Simulation summary

Crystal	Symmetry	Case	Theory	Remark	Energy of formation [eV per atom]
SrGe2I6	C2/m, No. 12	-	MS2	doubtful: it includes the strain energy of another functional's geometry	-0.89
Hf2Nb2CN2	Imm2, No. 44	-	vdW-DF3-opt1	doubtful: it includes the strain energy of another functional's geometry	-1.25
Ca4PtAu	C2/c	-	SevenNet-0 (machine-learned potential)	-	-0.71
NiMoB	P4/nbm, No. 125	-	r2SCAN	-	-0.20
Sc6Zn2Cd3Si	Amm2, No. 38	-	r2SCAN+D3(BJ)	-	-0.42
HfTiAsP	P-6m2, No. 187	-	LAK	doubtful: it includes the strain energy of another functional's geometry	-1.15
PbMn2I6	C2/m, No. 12	-	r2SCAN+rVV10	-	-1.06
Pd7AlGe2	I4/mmm, No. 139	-	PBEsol	-	-0.57
Pt4Ni3PdAu4Ga4	I4mm, No. 107	-	r2SCAN	-	-0.31
TiWCoPtSi4	Cm	-	HSE06	doubtful: it includes the strain energy of another functional's geometry	-0.33
Y6In5Ga	Cmmm	-	LDA	doubtful: it includes the strain energy of another functional's geometry	-0.58
Nb2Te	P4/nmm	sheet, 1 layer	HSE06+D3(BJ)	doubtful: it includes the strain energy of another functional's geometry	-0.20
La6As2SbP3	C2/m, No. 12	-	PBEsol	-	-1.48
Ti2W5	R-3m, No. 166	-	LDA	-	-0.10
HfTiSiGeO8	Imm2, No. 44	-	LDA	doubtful: it includes the strain energy of another functional's geometry	-3.02
MnFe2Pt8	C2/m	-	HSE06	doubtful: it includes the strain energy of another functional's geometry	-0.47
MoPtPd	Imm2, No. 44	-	PET-OMAD-S (machine-learned potential)	-	-0.29
ScIrSn	P-62m, No. 189	-	r2SCAN	-	-0.87
PtBiS	P213, No. 198	-	r2SCAN+SOC	doubtful: it includes the strain energy of another functional's geometry	-0.30
Au2GeSb	Pmmn, No. 59	-	r2SCAN+SOC	doubtful: it includes the strain energy of another functional's geometry	0.07
BaLaZn2Si2	P-3m1, No. 164	-	PBEsol	-	-0.54
Pd4InGa5	Cm, No. 8	-	PBEsol	-	-0.54
Mn3B2	P4/mbm, No. 127	-	HSE06	doubtful: it includes the strain energy of another functional's geometry	0.30
Ba2Ag	I4/mmm, No. 139	-	r2SCAN+rVV10	doubtful: it includes the strain energy of another functional's geometry	-0.17